DFT results

KCuTe (space group P-6m2), (11-20) surface, 6.6 Å film
functional: hybrid DFT (HSE06)
E_vac − E_CBM: 2.25 eV